{"formula": "4H-SiC", "sg": "P63mc", "case": "interstitial C next to interstitial C, 4H polytype, charge +2, on the C site with 4 Si at 1.88 to 1.90 Å and the C site with 4 Si at 1.89 Å", "xc": "r²SCAN", "remark": "such values missed their lab check", "initial-state C 1s core-level binding energy shift relative to the pristine crystal for an atom 3.8 Å from the defect center [eV]": 1.11}
{"formula": "diamond (carbon)", "case": "oxygen–nitrogen complex (O_C–N_C), in the q = +1 charge state", "xc": "r²SCAN", "remark": "such values missed their lab check", "carbon 1s initial-state chemical shift in binding energy, referenced to the perfect lattice and averaged over the 3 atoms in the lower-valued of 2 distinct sets lying 2.0 Å from the centre of the defect [eV]": 1.37, "initial-state ΔE_B(C 1s) w.r.t. perfect crystal (avg. of 3 atoms at r = 2.0 Å from defect center, higher-valued of 2 site types at this r) [eV]": 2.74, "carbon 1s initial-state chemical shift in binding energy, referenced to the perfect lattice and averaged over the 2 atoms in the lower-valued of 2 distinct sets lying 2.6 Å from the centre of the defect [eV]": 0.82, "initial-state ΔE_B(C 1s) w.r.t. perfect crystal (avg. of 2 atoms at r = 2.6 Å from defect center, higher-valued of 2 site types at this r) [eV]": 1.10, "ΔE_B(C 1s) relative to the perfect crystal (initial state, mean of 3 atoms 3.2 Å from the defect centre) [eV]": 0.85, "ΔE_B(C 1s) relative to the perfect crystal (initial state, mean of 3 atoms 3.3 Å from the defect centre) [eV]": 0.35}